Q: What does r²SCAN+rVV10 give for the band of the antisymmetric C-H stretch of CH2 bonded to C and Ir (one mode per cell) at the reacting site after the step Ru(EtCp)2 → C14H17Ru* + H* (Ru(EtCp)2 dissociates at a C-H bond of an ethyl's CH3) on bare Ir(111) (1.0 nm² cell) (remark: the product may have lower forms)?
A: The mean bond distance of the stretching bonds is 1.097 Å and the longitudinal interatomic force constant (Cartesian IFC) of the bond is 29.0 eV/Å².

Task: estimate the r2SCAN meta-GGA result for an O atom (bonded to 1 In and 2 Ga; 2.75 Å from the defect) at an O vacancy holding one H (charge +1; as H on metal; the missing O was bonded to 3 Ga; nearest metals Ga at 1.7 Å, Ga at 1.9 Å, Ga at 2.2 Å, In at 3.2 Å and Ga at 3.7 Å) in amorphous oxide of In and Ga in the atomic ratio 1:2 (remark: not checked against measurements; a learned potential made the glass; includes a lasting rearrangement of the glass; without the cell's charged background, about 0.2 eV higher per unit of positive charge; with the core hole its sign may differ).
Answer: initial-state ΔBE(O 1s) vs. the O mean in the defect-free film -0.37 eV and initial-state contribution to the O 1s binding energy shift, referenced to the same atom with no defect present -0.33 eV

Task: estimate the HSE06 hybrid DFT result for Ge at the Zr position complexed with Sc at the Zr position (Ge_Zr–Sc_Zr) in monoclinic zirconium oxide (charge 0, spin 1/2, about C1 symmetry, nucleus: Zr with 7 O at 2.04 to 2.32 Å, 3.68 Å from the atom with the most spin) (remark: a lower, rearranged state exists; the isotropic part lacks core polarization).
Answer: b(⁹¹Zr) (axial hf coupling, A∥ = a + 2b) -1.10 MHz

Task: estimate the DFT (PBEsol) result for anti-site disordering in cobalt disilicide [Fm-3m] (degree of long-range order 0.74 on a scale from 0 (random) to 1 (ordered), ferromagnetic initial guess) (remark: not fully relaxed).
Answer: mean absolute local magnetic moment 0.05 Bohr magnetons and highest absolute value of the atom-resolved magnetic moments mi 1.32 Bohr magnetons

Task: estimate the rev-vdW-DF2 result for C_Si substitution at the coincidence-site-lattice interface between tetragonal MoSi2(110) and a graphene bilayer (one solute in every 0.71 nm², 4:13 surface cells coincident, 13.9° twist, graphene lattice strained by 2.1% and 1.8%) (remark: the same calculation in r2SCAN missed its lab check; an idealized interface, with no sites tried inside the graphene).
Answer: Rice-Wang ΔW_sep per solute, solute retained on the cleaved MoSi2 surface (< 0 embrittling) 0.02 eV

Q: What does harmonic transition-state theory on optB88-vdW//rev-vdW-DF2 give for the loss of one F atom from adsorbed PF2O to the Rh(100) surface, leaving PFO* and F* (remark: the same calculation in rev-vdW-DF2 missed its lab check on barriers)?
A: The log10(kf/s⁻¹) at 200 °C is 2.9, the log10(kf/s⁻¹) at 300 °C is 4.6, the log10(kf/s⁻¹) at 400 °C is 5.8 and the lg(k_rev/s⁻¹) at 300 °C, site-normalised, unit coverages is 5.1.

Task: estimate the LAK ΔSCF on r²SCAN geometries result for an In atom (with a share of the trapped electrons; neighbours O at 2.14, 2.22 and 2.27 Å; nearest metal Ga at 3.00 Å; 1.71 Å from the defect) at an O vacancy holding one H (charge -1; as H on metal; the missing O was bonded to 2 In, 1 Ga and 1 Zn; nearest metals In at 1.7 Å, Ga at 2.0 Å, In at 2.4 Å, Zn at 2.7 Å and Zn at 3.4 Å) in underdense amorphous InGaZnO4 of density 4.75 g/cm³ (remark: not checked against measurements; a learned potential made the glass; it may ionize in a larger cell; metals trap two of the electrons, and in HSE06 such forms are almost never as stable as charge +1; without the cell's charged background, about 0.2 eV higher per unit of positive charge).
Answer: core-electron binding energy shift ΔCEBE of In 3d from the In mean in the defect-free film -0.38 eV

Task: estimate the HSE06 ΔSCF on r²SCAN+rVV10 geometries result for a Zr atom (bonded to 4 N, and to F of the surface) of intact adsorbed Zr(NMe2)4 on α-cristobalite SiO2(101) slab with a surface F density of 4.9 atoms/nm² (0.61 nm⁻² coverage) (remark: its lab check passed, but had no case like this; its calibration, in a metal, may not carry over; at best metastable, as a reacted form is lower; less sure for a transition metal in a compound).
Answer: Zr 3d5/2 core-level binding energy (CLBE, from the surface's pre-adsorption vacuum level, aligned to one measured peak) 186.44 eV

Task: estimate the PBE0-D3(BJ)//ωB97X-D3(BJ) result for the gas-phase ion-pair formation e⁻ + Ru(CO)2(tBu-dad) → Ru(CO)(tBu-dad)⁻ + CO⁺ + e⁻ (tBu-dad: 1,4-di-tert-butyl-1,4-diazabutadiene) (remark: not checked against measurements; a ground state's spin is unsure).
Answer: 0 K thermochemical threshold energy 15.16 eV

Q: What does TASK on r²SCAN geometries give for heavily doped CdTe (F-43m) with 6.25% substitution of Te by Sb ([Sb] = 9.0×10²⁰ cm⁻³) (periodically arranged neutral impurities, cell dimensions from r2SCAN+rVV10 for the undoped crystal, no spin-orbit interaction) (remark: the same calculation in HSE06 missed its lab check)?
A: The calculated hole-induced band gap change in the pristine host (jellium model, equal carrier density) is 0.033 eV, the blue shift of the absorption edge of the undoped host at the same hole concentration in jellium is 0.393 eV, the hole optical effective mass (undoped host, same hole concentration, jellium background) is 0.646 mₑ and the unscreened Drude plasma frequency of the pure host with equivalent jellium-compensated hole doping is 1.39 eV.

Task: estimate the HSE06-D3(BJ)//r²SCAN+rVV10 result for the reaction Fe(HCOO)3* + 3 H* (on O) → Fe vacancy holding 3 H + Fe(HCOO)3(g) at a top Fe atom (originally bonded to 5 O) on clean (01-12)-oriented α-Fe2O3 slab (1.35 nm² supercell) (remark: not checked against measurements; a state may be metastable; the last uptake includes an O atom's return to its site).
Answer: energy to desorb the etch product 4.33 eV

Task: estimate the HSE06 ΔSCF on r²SCAN+rVV10 geometries result for an N atom (in C8H25HfN4; bonded to 2 C and Hf; one of 3 alike) of reacted Hf(NMe2)4 (split into C6H18HfN3 (on O) and C2H7N (with H from the slab, with no bond to the surface)) on OH/H-terminated GaN(10-10) (one OH on each top-layer Ga, one H on each top-layer N) (1.01 nm⁻² coverage) (remark: not checked against measurements; other products may be lower).
Answer: shift of the nitrogen 1s binding energy from that of nitrogen bonded to 2 C and one Hf in tetrakis(dimethylamino)hafnium vapour -1.37 eV